## GaSb, hydrogen at an interstitial site, charge -1
PBEsol (partly with r²SCAN force constants) + T-matrix results
remark: not checked against measurements; the defect's scattering is probably a little low; a charged defect's resonance can depend on the cell's size; from a small supercell, whose images affect the defect strongly; the host's gap nearly or wholly closes in this functional
ν_res, lowest resonant scattering frequency of phonons, sharp or broad, from phase shifts: 1.5 THz

## N-on-C substitutional center near the interface of SiO2 with the polar basal planes of 4H-SiC, 3.9 Å into the 4H-SiC from interface 1, the Si face, (0001), of 4H-SiC against SiO2
HISS results
remark: one site in one model; the same calculation in HSE06 missed its lab check
(+1/-1) charge transition level above the VBM of 4H-SiC: 3.61 eV

## gaseous RuCl(OH), name: chloro(hydroxo)ruthenium
G0W0@ωB97X-D3(BJ)//ωB97X-D3(BJ) results
remark: not checked against measurements
EB of occupied level 7 (numbered from the HOMO, degenerate levels grouped): 11.8 eV
EB of occupied level 8 (numbered from the HOMO, degenerate levels grouped): 11.9 eV
EB of occupied level 9 (numbered from the HOMO, degenerate levels grouped): 12.0 eV
EB of occupied level 10 (numbered from the HOMO, degenerate levels grouped): 12.5 eV
EB of occupied level 11 (numbered from the HOMO, degenerate levels grouped): 12.9 eV
EB of occupied level 12 (numbered from the HOMO, degenerate levels grouped): 13.0 eV

## reaction of adsorbed BH3 with adsorbed F to give adsorbed BH2 and adsorbed HF on Rh(111) pre-covered with 11.9 F atoms per nm², 1.01 nm² cell
rev-vdW-DF2 results
remark: this method missed its lab check on clean surfaces' barriers; an adsorbed state may be short-lived; only an estimate, as no saddle converged
activation barrier for the back reaction starting from separately adsorbed products: 2.58 eV

## In-Ga-Zn oxide (amorphous, 2:3:1 metal atomic ratio), O atom (neighbours Ga at 1.81 Å (which has 3 O), Ga at 2.08 Å (5 O), In at 2.12 Å (5 O); 2.86 Å from the defect) at an O vacancy with one H 2.3 Å away (charge 0; as H on metal; the missing O was bonded to 2 In and 1 Ga; the metals nearest to the vacant site are Ga at 1.6 Å, In at 1.9 Å, In at 3.3 Å, In at 3.4 Å and Ga at 3.6 Å)
r²SCAN results
remark: not checked against measurements; a learned potential made the glass; this form is never the stable one in HSE06
isotropic hyperfine interaction constant of the ¹⁷O nucleus: -50.2 MHz
oxygen-17 principal hyperfine parameter A of smallest magnitude: -32.4 MHz
intermediate-magnitude principal value of the ¹⁷O hyperfine tensor: -33.0 MHz
largest-magnitude ¹⁷O A-tensor principal component: -85.2 MHz

## breaking of the Si-N bond in a cluster model of SiBN, SiF3-NHBH2, on reaction with HF2⁻ in the aqueous phase, 3 further explicit waters, etchant at 1 mol/L, associative path
ωB97M-V/C-PCM//B3LYP-D4 results
remark: this method missed its lab check
Gibbs free energy of association of the separated reactants into the reactant complex at 25 °C: 26.8 kJ/mol
Gibbs energy change from the separated reactants to the first intermediate (adduct) at 25 °C: -14.4 kJ/mol
Gibbs free energy of the second intermediate (adduct) relative to the separated reactants at 25 °C: 40.0 kJ/mol
ΔG(separated reactants → product complex) at 25 °C: -92.4 kJ/mol

## bixbyite In2O3 (Ia-3), Ga on In's site next to a vacancy of In, on the In site with 6 O neighbours at a mean 2.19 Å and the In site with 6 O neighbours at a mean 2.19 Å, net spin 0 μB at charge -1 and 1 μB at charge -2, in a metastable form at charge -1
DD-r²SCAN results
remark: a lower electronic state was found; one charge is never the lowest (negative U); one vibration describes it poorly; such values missed their lab check
HR factor, q = -1, starting at the q = -2 geometry: 52
ħΩ (charge -1, -1/-2 configuration coordinate): 55 meV
ħΩ (charge -2, -1/-2 configuration coordinate): 29 meV

## In-Ga-Zn oxide (amorphous, 3:2:1 metal atomic ratio), O atom (bonded to 1 In, 1 Ga and 2 Zn; 2.44 Å from the defect) at an O vacancy (charge +2; the missing O was bonded to 1 In and 2 Ga; nearest metals In at 2.3 Å, Ga at 2.3 Å, Ga at 2.4 Å, In at 2.9 Å and In at 3.4 Å)
r²SCAN results
remark: not checked against measurements; a learned potential made the glass; includes a lasting rearrangement of the glass; without the cell's charged background, about 0.2 eV higher per unit of positive charge; with the core hole its sign may differ
initial-state contribution to the O 1s binding energy shift from the average over O atoms in the defect-free film: 0.44 eV
O 1s binding energy shift in the initial-state approximation, relative to the same atom without the defect: 0.23 eV

## Al3Os2 (I4/mmm, #139), free-standing (101) nanofilm (thickness 1.88 nm), 31 atomic layers, both faces Al-terminated and cut 0.59 Å above the next Al layer, 300 K, current along [010]
PBEsol + non-self-consistent spin-orbit coupling on rescaled r²SCAN geometries results
remark: not checked against measurements; functionals differ widely on its moments; run without spin, though it may be magnetic
G_ball/W (ΔEF = -0.2 eV): 14.8 G₀/nm
G_ball/W (ΔEF = -0.1 eV): 12.7 G₀/nm
G_ball/W (ΔEF = +0.1 eV): 11.6 G₀/nm
G_ball/W (ΔEF = +0.2 eV): 9.25 G₀/nm

## m-HfO2 (111) slab in vacuum (P21/c, 6 cation layers), bare, doped with 2 Gd for Hf and 1 O vacancy per 49 Å² cell, dopants in the outermost cation layer
LDA on r²SCAN+rVV10 geometries results
remark: the same calculation in r2SCAN+rVV10 missed its lab check
segregation energy relative to the film center (negative if favorable): -1.077 eV per Gd

## gas-phase ligand-exchange reaction WH3F3 + AlH3 → WH4F2 + AlH2F
ωB97X-D3(BJ) results
r_W–H (new bond in product 1): 1.68 angstrom
first-product Mayer bond order for the newly created W–H bond: 0.91
Hirshfeld atomic charge of tungsten in product 1: 0.62 e
Al-F distance (new bond, second product): 1.66 angstrom
Mayer bond order of the second product's new aluminum–fluorine bond: 1.08
Hirshfeld atomic charge of Al in the second reaction product: 0.61 e

## MoO2(acetylacetonate)2 adsorbed on Mo(110) with an Al precoverage of 14.3 nm⁻², 1.75 nm² cell, acac: acetylacetonate
optB88-vdW//rev-vdW-DF2 results
remark: the same calculation in rev-vdW-DF2 missed its lab check on clean surfaces
binding energy to the surface (negative if bound): -5.40 eV